Calculated properties

| Compound | Space group | System | Functional | Remark | Result |
|---|---|---|---|---|---|
| Mo2GaC MAX phase | P63/mmc | -2.4% uniaxial strain along [0001] | PET-MAD-S 1.6 (machine-learned potential) | - | volume 13 Å³/atom |
| monoclinic SnHf2SSe5 | Cm, #8 | - | optB88-vdW | doubtful | electron effective mass 0.64 m_e |
| LaCu2Ga | R-3m | - | PET-OMat-S (machine-learned potential) | - | volume 20 Å³/atom |
| tetragonal HfZrAg | I4mm, #107 | - | MS-PBEl | - | density of states within about 0.2 eV of the Fermi level 0.448 states/eV per atom; mean Fermi velocity 4.476 10⁵ m/s |
| orthorhombic IrAlO4 | Pmmm, #47 | Pmmm order with 0% unlike pairs | HSEsol | - | magnetic moment 0.1 μB/atom |
| TaWSi2C4 | P3m1 | - | DFT (r2SCAN) | - | volume 12 Å³/atom |
| K2HgSiTe4 | I-42m | - | DFT-PBEsol | - | bulk modulus 19 GPa |
| orthorhombic Mn5Co6Ge | Immm, #71 | - | DFT (r2SCAN) | - | density of states within about 0.4 eV of the Fermi level 0.638 states/eV per atom; spin polarisation near the Fermi level 61.25 %; shear modulus (Hill average) 121.5 GPa; Young's modulus (Hill average) 304.9 GPa; largest spin moment on one atom 3.143 μB; Poisson's ratio (Hill average) 0.254 |
| YSc4Ir5 | P4/mmm | - | PET-OMat-S (machine-learned potential) | - | formation energy -1.0 eV/atom |
| Cs2MgClI3 | Immm | - | DFT-PBEsol | - | shear modulus (Hill average) 5.78 GPa; Young's modulus (Hill average) 15.45 GPa; Poisson's ratio (Hill average) 0.335; longitudinal speed of sound in a polycrystal 2.365 km/s; transverse speed of sound in a polycrystal 1.177 km/s |
| BaLa2O4 | Fd-3m | - | DFT (r2SCAN) | - | volume 21 Å³/atom |
| RhNiAgIn3 | Amm2 | +2% biaxial strain in the (001) plane | BEEF-vdW | - | volume 18 Å³/atom |